First-principles data

- monoclinic Cu2SSe3SiZn in Cm, #8: DFT-r2SCAN bulk modulus K 76 GPa